We ran r²SCAN+SOC on Sr2SnSiGe (Pm, No. 6) and found that its ΔEf is -0.6 eV per atom.
We ran r²SCANh on Na2CuAs (Cmcm, No. 63) (-2% uniaxial strain along [001]) and found that its computed band-gap energy is 1.4 eV.
When NaCaInF6 (P3, No. 143) is calculated with DFT-LDA, the mean atomic volume is 11 Å³ per atom.
We ran MACE-MPA-0 (machine-learned potential) on HfRuCoZn (F-43m) and found that its lowest optical-branch frequency at the BZ center (negative for an imaginary mode) is 151.2 1/cm.
When Ba2LaTaO6 (Fm-3m, No. 225) is calculated with DFT (r2SCAN), the density ρ is 6.973 g/cm^3, the mean nearest-neighbor separation is 2.245 angstrom, the cell length a is 8.697 angstrom and the ⟨d⟩ from the La site to its 6 NNs is 2.357 angstrom.
We ran hybrid DFT (HSE06) on HgSiS (Pmn21, No. 31) and found that its computed band-gap energy is 0.0 eV.
We ran SOGGA on KAlS2 (R-3m, No. 166) and found that its elastic tensor component C13 is 29.19 GPa, its elastic tensor component C33 is 116.6 GPa, its elastic tensor component C44 is 33.56 GPa, its isotropic Poisson ratio (VRH) is 0.249, its vL (polycrystal) is 6.340 km/s and its S-wave velocity of the polycrystalline material is 3.666 km/s.
We ran hybrid DFT (HSE06) on Ba3RaPd2O6 (C2, No. 5) and found that its average electron effective mass is 0.43 m₀.